Relaxed structures from a DFT study of the etch step (*Si)2SiI2 + HI(g) → (*Si)SiI3 + *SiH (HI breaking the Si-Si back bond; once the site has reacted with 1 HI) on Si(111), with one H on each top Si atom

They can include metastable forms, forms that only their symmetry keeps from distorting, and reference structures, such as a clean host or a free molecule. Many lattices were held, and may come from another functional. Learned potentials proposed many of the starting structures, and made any amorphous part.

A slab (19 H, 3 I and 54 Si atoms), relaxed in r2SCAN+rVV10 with the first 27 atoms held:
76
Lattice="11.531 0 0 -5.7655 9.9861 0 0 0 27.5" pbc="T T F"
H 1.922 1.11 6
H 5.765 1.11 6
H 9.609 1.11 6
H 0 4.438 6
H 3.844 4.438 6
H 7.687 4.438 6
H -1.922 7.767 6
H 1.922 7.767 6
H 5.766 7.767 6
Si 1.922 1.11 7.496
Si 5.765 1.11 7.496
Si 9.609 1.11 7.496
Si 0 4.438 7.496
Si 3.844 4.438 7.496
Si 7.687 4.438 7.496
Si -1.922 7.767 7.496
Si 1.922 7.767 7.496
Si 5.766 7.767 7.496
Si 0 0 8.28
Si 3.844 0 8.28
Si 7.687 0 8.28
Si -1.922 3.329 8.28
Si 1.922 3.329 8.28
Si 5.766 3.329 8.28
Si -3.844 6.657 8.28
Si 0 6.657 8.28
Si 3.844 6.657 8.28
Si 3.862 0.045 10.644
Si 11.514 0.004 10.618
Si 5.754 3.336 10.641
Si 9.6 3.316 10.622
Si 3.841 6.645 10.641
Si -3.814 6.675 10.567
Si 0.044 6.65 10.647
Si 1.914 9.983 10.627
Si 1.915 3.326 10.657
Si -1.914 5.554 11.323
Si 5.815 5.578 11.341
Si -3.835 8.884 11.307
Si -0.013 2.213 11.434
Si 7.672 2.213 11.414
Si -0.003 8.875 11.427
Si 3.832 8.868 11.409
Si 3.832 2.265 11.529
Si 1.953 5.514 11.531
Si -1.989 5.561 13.627
Si -3.868 8.815 13.606
Si 5.854 5.599 13.667
Si -0.043 2.195 13.79
Si 7.649 2.197 13.765
Si -0.026 8.858 13.78
Si 3.808 8.855 13.757
Si 3.772 2.155 13.946
H 4.559 4.858 13.893
Si 1.83 5.514 13.949
Si 1.837 0.954 14.493
Si 9.565 1.081 14.533
Si -0.174 4.438 14.504
Si 7.697 4.424 14.477
Si -1.976 7.745 14.465
Si 5.763 7.785 14.468
Si 5.754 1.078 14.597
Si 1.897 7.77 14.594
Si 3.246 4.09 15.267
H 1.79 0.65 15.945
H 5.891 7.879 15.947
H 9.563 1.076 16.027
H -0.45 4.53 15.958
H 7.832 4.487 15.957
H -2.064 7.719 15.954
H 5.833 1.033 16.087
H 1.908 7.865 16.082
I 4.87 5.064 16.897
I 1.813 3.217 17.223
H 0.736 5.49 18.107
I -0.145 6.762 18.634

A slab (19 H, 3 I and 54 Si atoms), relaxed in r2SCAN+rVV10 with the first 27 atoms held:
76
Lattice="11.531 0 0 -5.7655 9.9861 0 0 0 27.5" pbc="T T F"
H 1.922 1.11 6
H 5.765 1.11 6
H 9.609 1.11 6
H 0 4.438 6
H 3.844 4.438 6
H 7.687 4.438 6
H -1.922 7.767 6
H 1.922 7.767 6
H 5.766 7.767 6
Si 1.922 1.11 7.496
Si 5.765 1.11 7.496
Si 9.609 1.11 7.496
Si 0 4.438 7.496
Si 3.844 4.438 7.496
Si 7.687 4.438 7.496
Si -1.922 7.767 7.496
Si 1.922 7.767 7.496
Si 5.766 7.767 7.496
Si 0 0 8.28
Si 3.844 0 8.28
Si 7.687 0 8.28
Si -1.922 3.329 8.28
Si 1.922 3.329 8.28
Si 5.766 3.329 8.28
Si -3.844 6.657 8.28
Si 0 6.657 8.28
Si 3.844 6.657 8.28
Si 7.682 0.008 10.638
Si 1.913 3.297 10.617
Si 5.755 3.342 10.64
Si 9.598 3.324 10.619
Si 3.845 6.645 10.647
Si -3.808 6.677 10.565
Si 5.731 9.972 10.632
Si 3.867 0.031 10.656
Si 0.063 6.651 10.65
Si -1.899 5.565 11.313
Si 5.822 5.585 11.345
Si -3.841 8.877 11.323
Si -0.014 2.211 11.399
Si 7.672 2.227 11.427
Si 3.824 2.265 11.5
Si 1.969 5.467 11.483
Si 0.018 8.874 11.459
Si 3.806 8.859 11.466
Si -1.967 5.598 13.612
Si -3.89 8.799 13.626
Si -0.007 2.254 13.737
Si 5.847 5.599 13.671
Si 7.65 2.234 13.781
Si 3.845 8.94 13.84
Si -0.074 8.961 13.821
Si 3.713 2.196 13.897
H 4.586 4.811 13.884
Si 1.871 5.388 13.877
H 2.014 6.843 14.139
Si 1.819 0.955 14.466
Si 9.63 1.19 14.524
Si -0.164 4.471 14.491
Si 7.724 4.468 14.467
Si -1.974 7.766 14.495
Si 5.746 7.768 14.522
Si 5.678 1.193 14.575
Si 1.869 8.654 15.102
Si 3.214 4.036 15.317
H 1.768 0.675 15.921
H 7.901 4.543 15.942
H 1.909 9.93 15.877
H 9.704 1.241 16.013
H -0.405 4.522 15.952
H -2.064 7.709 15.985
H 5.886 7.817 16.003
H 5.671 1.179 16.066
I 5 4.805 16.876
I 1.641 7.187 17.079
I 1.796 3.186 17.243

A slab (19 H, 3 I and 54 Si atoms), relaxed in r2SCAN+rVV10 with the first 27 atoms held:
76
Lattice="11.531 0 0 -5.7655 9.9861 0 0 0 27.5" pbc="T T F"
H 1.922 1.11 6
H 5.765 1.11 6
H 9.609 1.11 6
H 0 4.438 6
H 3.844 4.438 6
H 7.687 4.438 6
H -1.922 7.767 6
H 1.922 7.767 6
H 5.766 7.767 6
Si 1.922 1.11 7.496
Si 5.765 1.11 7.496
Si 9.609 1.11 7.496
Si 0 4.438 7.496
Si 3.844 4.438 7.496
Si 7.687 4.438 7.496
Si -1.922 7.767 7.496
Si 1.922 7.767 7.496
Si 5.766 7.767 7.496
Si 0 0 8.28
Si 3.844 0 8.28
Si 7.687 0 8.28
Si -1.922 3.329 8.28
Si 1.922 3.329 8.28
Si 5.766 3.329 8.28
Si -3.844 6.657 8.28
Si 0 6.657 8.28
Si 3.844 6.657 8.28
Si 7.693 0.014 10.622
Si 11.521 0 10.615
Si 3.842 0.065 10.623
Si 9.603 3.307 10.622
Si 0.041 6.636 10.623
Si -3.836 6.657 10.581
Si 1.925 3.322 10.662
Si 5.748 3.33 10.66
Si 3.848 6.64 10.658
Si -1.911 5.549 11.299
Si -3.829 8.874 11.301
Si -0.012 8.877 11.296
Si -0.006 2.208 11.431
Si 7.675 2.224 11.448
Si 5.798 5.559 11.423
Si 3.838 8.869 11.411
Si 1.95 5.52 11.54
Si 3.831 2.267 11.576
Si -1.938 5.562 13.592
Si -3.845 8.825 13.596
Si -0.099 8.931 13.587
Si -0.018 2.16 13.784
Si 7.657 2.215 13.812
Si 5.9 5.606 13.776
Si 3.88 8.881 13.761
Si 3.771 2.229 14.026
Si 1.946 5.177 13.957
H 4.66 4.869 14.213
Si -1.936 7.748 14.416
Si 1.871 0.956 14.515
Si 9.585 1.098 14.547
Si -0.168 4.388 14.496
Si 7.777 4.452 14.524
Si 5.816 7.801 14.53
Si 5.735 1.068 14.552
H 1.7 6.64 14.619
Si 1.83 8.225 14.633
Si 3.437 4.098 15.665
H -1.93 7.755 15.909
H 1.777 0.608 15.953
H 5.836 0.66 15.974
H 9.606 1.063 16.04
H -0.41 4.499 15.955
H 8.039 4.607 15.976
H 6.035 7.962 15.989
H 1.655 8.548 16.067
I 3.58 6.407 16.955
I 5.541 3.376 17.098
I 1.766 3.153 17.33

A slab (19 H, 3 I and 54 Si atoms), relaxed in r2SCAN+rVV10 with the first 27 atoms held:
76
Lattice="11.531 0 0 -5.7655 9.9861 0 0 0 27.5" pbc="T T F"
H 1.922 1.11 6
H 5.765 1.11 6
H 9.609 1.11 6
H 0 4.438 6
H 3.844 4.438 6
H 7.687 4.438 6
H -1.922 7.767 6
H 1.922 7.767 6
H 5.766 7.767 6
Si 1.922 1.11 7.496
Si 5.765 1.11 7.496
Si 9.609 1.11 7.496
Si 0 4.438 7.496
Si 3.844 4.438 7.496
Si 7.687 4.438 7.496
Si -1.922 7.767 7.496
Si 1.922 7.767 7.496
Si 5.766 7.767 7.496
Si 0 0 8.28
Si 3.844 0 8.28
Si 7.687 0 8.28
Si -1.922 3.329 8.28
Si 1.922 3.329 8.28
Si 5.766 3.329 8.28
Si -3.844 6.657 8.28
Si 0 6.657 8.28
Si 3.844 6.657 8.28
Si 7.69 0.007 10.624
Si 1.926 3.317 10.638
Si 9.599 3.313 10.625
Si 0.011 6.636 10.614
Si 3.845 6.638 10.638
Si -3.818 6.66 10.596
Si 5.761 9.981 10.616
Si 3.849 0.079 10.655
Si 5.746 3.337 10.658
Si -3.822 8.88 11.332
Si -0.012 8.866 11.325
Si -0.008 2.208 11.409
Si 7.671 2.221 11.431
Si -1.912 5.536 11.38
Si 1.92 5.527 11.443
Si 5.803 5.57 11.396
Si 3.842 8.865 11.398
Si 3.832 2.301 11.617
Si -3.815 8.846 13.642
Si -0.055 8.843 13.634
Si 2.12 4.924 13.72
Si -1.901 5.515 13.715
Si 5.875 5.593 13.735
Si 3.891 8.897 13.746
Si -0.043 2.178 13.756
Si 7.632 2.2 13.787
H 4.64 4.87 14.15
Si 3.732 2.334 14.163
H 2.279 6.429 14.389
Si 1.836 1.001 14.528
Si 5.717 1.032 14.514
Si 9.566 1.109 14.533
Si -0.014 4.398 14.497
Si 7.734 4.43 14.525
Si -1.93 7.728 14.469
Si 5.82 7.796 14.507
Si 1.91 7.988 14.55
H 1.642 0.699 15.968
H 5.886 0.731 15.961
H 9.595 1.084 16.027
H -0.021 4.416 15.99
H 7.784 4.503 16.012
H -1.918 7.779 15.962
H 5.933 7.902 15.988
H 1.802 8.037 16.033
Si 3.892 3.342 16.565
I 3.745 5.796 16.95
I 5.908 2.788 17.937
I 2.015 2.582 18.022

A slab (19 H, 3 I and 54 Si atoms), relaxed in r2SCAN+rVV10 with the first 27 atoms held:
76
Lattice="11.531 0 0 -5.7655 9.9861 0 0 0 27.5" pbc="T T F"
H 1.922 1.11 6
H 5.765 1.11 6
H 9.609 1.11 6
H 0 4.438 6
H 3.844 4.438 6
H 7.687 4.438 6
H -1.922 7.767 6
H 1.922 7.767 6
H 5.766 7.767 6
Si 1.922 1.11 7.496
Si 5.765 1.11 7.496
Si 9.609 1.11 7.496
Si 0 4.438 7.496
Si 3.844 4.438 7.496
Si 7.687 4.438 7.496
Si -1.922 7.767 7.496
Si 1.922 7.767 7.496
Si 5.766 7.767 7.496
Si 0 0 8.28
Si 3.844 0 8.28
Si 7.687 0 8.28
Si -1.922 3.329 8.28
Si 1.922 3.329 8.28
Si 5.766 3.329 8.28
Si -3.844 6.657 8.28
Si 0 6.657 8.28
Si 3.844 6.657 8.28
Si 3.859 0.043 10.646
Si 11.515 0.001 10.622
Si 5.755 3.334 10.641
Si 9.603 3.313 10.619
Si 3.844 6.646 10.641
Si -3.814 6.678 10.567
Si 0.048 6.651 10.645
Si 1.915 9.982 10.627
Si 1.916 3.325 10.657
Si -1.912 5.553 11.307
Si 5.817 5.577 11.342
Si -3.835 8.883 11.326
Si -0.012 2.211 11.435
Si 7.675 2.213 11.41
Si -0.003 8.876 11.427
Si 3.832 8.867 11.415
Si 3.832 2.263 11.531
Si 1.957 5.515 11.529
Si -1.982 5.56 13.605
Si -3.87 8.807 13.631
Si 5.86 5.591 13.669
Si -0.043 2.194 13.793
Si 7.652 2.197 13.756
Si -0.028 8.864 13.781
Si 3.807 8.852 13.764
Si 3.767 2.148 13.948
H 4.575 4.832 13.893
Si 1.838 5.516 13.947
Si 1.833 0.953 14.508
Si 9.563 1.081 14.534
Si -0.172 4.443 14.492
Si 7.713 4.424 14.467
Si -1.967 7.732 14.467
Si 5.755 7.773 14.481
Si 5.758 1.085 14.595
Si 1.89 7.77 14.596
Si 3.247 4.085 15.266
H 7.866 4.488 15.946
H -0.464 4.559 15.944
H 1.781 0.673 15.965
H 9.557 1.081 16.029
H -2.032 7.669 15.956
H 5.871 7.856 15.963
H 5.854 1.056 16.084
H 1.898 7.857 16.087
I 4.926 4.966 16.896
I 1.769 3.295 17.222
H 3.266 1.261 18.076
I -1.818 9.872 18.635

A slab (19 H, 3 I and 54 Si atoms), relaxed in r2SCAN+rVV10 with the first 27 atoms held:
76
Lattice="11.531 0 0 -5.7655 9.9861 0 0 0 27.5" pbc="T T F"
H 1.922 1.11 6
H 5.765 1.11 6
H 9.609 1.11 6
H 0 4.438 6
H 3.844 4.438 6
H 7.687 4.438 6
H -1.922 7.767 6
H 1.922 7.767 6
H 5.766 7.767 6
Si 1.922 1.11 7.496
Si 5.765 1.11 7.496
Si 9.609 1.11 7.496
Si 0 4.438 7.496
Si 3.844 4.438 7.496
Si 7.687 4.438 7.496
Si -1.922 7.767 7.496
Si 1.922 7.767 7.496
Si 5.766 7.767 7.496
Si 0 0 8.28
Si 3.844 0 8.28
Si 7.687 0 8.28
Si -1.922 3.329 8.28
Si 1.922 3.329 8.28
Si 5.766 3.329 8.28
Si -3.844 6.657 8.28
Si 0 6.657 8.28
Si 3.844 6.657 8.28
Si 3.863 0.047 10.645
Si 11.514 0.005 10.619
Si 5.755 3.336 10.642
Si 9.602 3.312 10.622
Si 0.047 6.648 10.647
Si 3.843 6.644 10.641
Si -3.813 6.675 10.566
Si 1.915 9.982 10.627
Si 1.916 3.325 10.658
Si -1.913 5.551 11.317
Si 5.818 5.579 11.341
Si -3.834 8.885 11.306
Si -0.012 2.213 11.44
Si 7.672 2.213 11.416
Si -0.002 8.875 11.424
Si 3.833 8.867 11.411
Si 3.833 2.266 11.534
Si 1.955 5.513 11.533
Si -1.989 5.553 13.62
Si -3.875 8.82 13.605
Si 5.85 5.595 13.667
Si -0.044 2.196 13.8
Si 7.649 2.196 13.766
Si -0.02 8.862 13.778
Si 3.808 8.854 13.759
H 4.56 4.852 13.886
Si 3.769 2.161 13.952
Si 1.835 5.509 13.951
Si -1.975 7.743 14.439
Si 1.837 0.956 14.502
Si 9.563 1.08 14.537
Si -0.174 4.444 14.509
Si 7.696 4.424 14.476
Si 5.762 7.782 14.469
Si 5.751 1.081 14.599
Si 1.899 7.765 14.592
Si 3.22 4.077 15.296
H -2.068 7.712 15.935
H 5.894 7.883 15.947
H 1.793 0.64 15.952
H 9.557 1.073 16.031
H 7.836 4.488 15.957
H -0.451 4.557 15.964
H 5.835 1.035 16.09
H 1.916 7.863 16.081
I 4.87 5.067 16.891
I 1.796 3.234 17.224
H -0.815 7.279 17.362
I 0.014 7.099 18.74

A slab (19 H, 3 I and 54 Si atoms), relaxed in r2SCAN+rVV10 with the first 27 atoms held:
76
Lattice="11.531 0 0 -5.7655 9.9861 0 0 0 27.5" pbc="T T F"
H 1.922 1.11 6
H 5.765 1.11 6
H 9.609 1.11 6
H 0 4.438 6
H 3.844 4.438 6
H 7.687 4.438 6
H -1.922 7.767 6
H 1.922 7.767 6
H 5.766 7.767 6
Si 1.922 1.11 7.496
Si 5.765 1.11 7.496
Si 9.609 1.11 7.496
Si 0 4.438 7.496
Si 3.844 4.438 7.496
Si 7.687 4.438 7.496
Si -1.922 7.767 7.496
Si 1.922 7.767 7.496
Si 5.766 7.767 7.496
Si 0 0 8.28
Si 3.844 0 8.28
Si 7.687 0 8.28
Si -1.922 3.329 8.28
Si 1.922 3.329 8.28
Si 5.766 3.329 8.28
Si -3.844 6.657 8.28
Si 0 6.657 8.28
Si 3.844 6.657 8.28
Si 3.863 0.045 10.644
Si 11.514 0.003 10.618
Si 5.756 3.335 10.641
Si 9.602 3.314 10.622
Si 0.044 6.65 10.646
Si 3.842 6.645 10.641
Si -3.813 6.675 10.567
Si 1.915 9.982 10.627
Si 1.916 3.325 10.657
Si -1.914 5.552 11.322
Si 5.816 5.577 11.342
Si -3.834 8.884 11.308
Si -0.012 2.212 11.435
Si 7.673 2.213 11.416
Si -0.002 8.875 11.426
Si 3.833 8.868 11.41
Si 3.834 2.265 11.53
Si 1.954 5.514 11.53
Si -1.989 5.561 13.625
Si -3.867 8.814 13.606
Si 5.855 5.598 13.669
Si -0.043 2.194 13.792
Si 7.651 2.197 13.766
Si -0.024 8.859 13.779
Si 3.808 8.853 13.758
Si 3.772 2.154 13.948
H 4.561 4.854 13.893
Si 1.828 5.513 13.947
Si 1.837 0.953 14.495
Si 9.565 1.079 14.535
Si -0.176 4.439 14.503
Si 7.699 4.425 14.48
Si -1.973 7.745 14.463
Si 5.764 7.785 14.469
Si 5.755 1.078 14.598
Si 1.897 7.768 14.594
Si 3.241 4.089 15.267
H 1.793 0.648 15.947
H 5.893 7.883 15.948
H 9.563 1.075 16.029
H -0.453 4.538 15.959
H 7.833 4.488 15.961
H -2.059 7.716 15.952
H 5.836 1.034 16.089
H 1.918 7.865 16.083
I 4.862 5.069 16.897
I 1.802 3.222 17.221
H 0.769 5.539 18.043
I -0.101 6.812 18.584

A slab (19 H, 3 I and 54 Si atoms), relaxed in r2SCAN+rVV10 with the first 27 atoms held:
76
Lattice="11.531 0 0 -5.7655 9.9861 0 0 0 27.5" pbc="T T F"
H 1.922 1.11 6
H 5.765 1.11 6
H 9.609 1.11 6
H 0 4.438 6
H 3.844 4.438 6
H 7.687 4.438 6
H -1.922 7.767 6
H 1.922 7.767 6
H 5.766 7.767 6
Si 1.922 1.11 7.496
Si 5.765 1.11 7.496
Si 9.609 1.11 7.496
Si 0 4.438 7.496
Si 3.844 4.438 7.496
Si 7.687 4.438 7.496
Si -1.922 7.767 7.496
Si 1.922 7.767 7.496
Si 5.766 7.767 7.496
Si 0 0 8.28
Si 3.844 0 8.28
Si 7.687 0 8.28
Si -1.922 3.329 8.28
Si 1.922 3.329 8.28
Si 5.766 3.329 8.28
Si -3.844 6.657 8.28
Si 0 6.657 8.28
Si 3.844 6.657 8.28
Si 9.609 3.309 10.626
Si -3.824 6.653 10.592
Si -0.018 6.653 10.592
Si 3.845 6.651 10.63
Si 1.928 9.983 10.622
Si 5.76 9.983 10.621
Si 3.842 0.082 10.66
Si 1.933 3.328 10.662
Si 5.757 3.328 10.663
Si -3.826 8.873 11.323
Si -0.018 8.874 11.322
Si 0.005 2.21 11.427
Si 7.685 2.209 11.429
Si -1.921 5.53 11.381
Si 1.893 5.562 11.385
Si 5.796 5.561 11.388
Si 3.845 8.865 11.417
Si 3.845 2.301 11.648
Si -3.834 8.786 13.626
Si -0.008 8.791 13.625
Si -1.918 5.504 13.716
Si 1.81 5.547 13.72
Si 5.884 5.54 13.723
Si 0.003 2.174 13.781
Si 7.689 2.173 13.783
Si 3.846 8.834 13.769
H 2.978 4.73 14.123
H 4.721 4.715 14.126
Si 3.844 2.109 14.195
Si 1.85 0.926 14.537
Si 5.84 0.929 14.539
Si 9.612 1.063 14.538
Si -0.042 4.401 14.523
Si 7.74 4.4 14.525
Si -1.919 7.723 14.454
Si 1.892 7.749 14.489
Si 5.796 7.744 14.493
H -1.918 7.783 15.947
H 1.656 0.602 15.972
H 6.034 0.602 15.973
H 9.613 1.067 16.033
H -0.077 4.475 16.012
H 7.778 4.475 16.013
H 1.742 7.861 15.967
H 5.945 7.858 15.97
Si 3.843 3.321 16.479
I 3.833 5.765 16.909
I 1.911 2.64 17.895
I 5.792 2.662 17.881

A slab (19 H, 3 I and 54 Si atoms), relaxed in r2SCAN+rVV10 with the first 27 atoms held:
76
Lattice="11.531 0 0 -5.7655 9.9861 0 0 0 27.5" pbc="T T F"
H 1.922 1.11 6
H 5.766 1.11 6
H 9.609 1.11 6
H 0 4.438 6
H 3.844 4.438 6
H 7.687 4.438 6
H -1.922 7.767 6
H 1.922 7.767 6
H 5.766 7.767 6
Si 1.922 1.11 7.496
Si 5.766 1.11 7.496
Si 9.609 1.11 7.496
Si 0 4.438 7.496
Si 3.844 4.438 7.496
Si 7.687 4.438 7.496
Si -1.922 7.767 7.496
Si 1.922 7.767 7.496
Si 5.766 7.767 7.496
Si 0 0 8.28
Si 3.844 0 8.28
Si 7.687 0 8.28
Si -1.922 3.329 8.28
Si 1.922 3.329 8.28
Si 5.766 3.329 8.28
Si -3.844 6.658 8.28
Si 0 6.658 8.28
Si 3.844 6.658 8.28
Si 9.609 3.322 10.598
Si 3.844 6.638 10.638
Si 0.013 6.674 10.594
Si 7.676 6.675 10.593
Si 1.929 9.975 10.623
Si 5.76 9.976 10.622
Si 3.844 0.062 10.686
Si 1.936 3.326 10.657
Si 5.753 3.327 10.657
Si -1.922 5.564 11.269
Si -0.006 2.213 11.378
Si 7.694 2.212 11.379
Si 1.903 5.547 11.423
Si 5.788 5.547 11.422
Si -3.839 8.879 11.4
Si -0.003 8.879 11.399
Si 3.846 8.855 11.416
Si 3.845 2.29 11.637
Si -1.92 5.559 13.555
Si -0.029 2.19 13.707
Si 7.719 2.188 13.709
Si -3.871 8.783 13.737
Si 0.031 8.788 13.736
Si 1.81 5.501 13.775
Si 5.881 5.496 13.774
Si 3.845 8.812 13.768
Si 3.844 2.032 14.169
H 2.947 4.669 14.242
H 4.747 4.657 14.236
Si -0.132 4.413 14.434
Si 7.825 4.411 14.436
Si 9.612 1.055 14.498
Si -1.918 7.709 14.474
Si 1.934 7.696 14.548
Si 5.755 7.692 14.549
Si 1.783 0.972 14.552
Si 5.906 0.974 14.554
H -0.425 4.481 15.888
H 8.117 4.48 15.889
H 1.491 0.89 16.008
H 6.197 0.888 16.011
H 9.612 1.103 15.992
H -1.918 7.59 15.962
H 1.904 7.747 16.04
H 5.786 7.745 16.041
Si 3.844 2.865 16.508
I 1.938 4.095 17.462
I 5.755 4.088 17.46
I 3.837 0.713 17.786
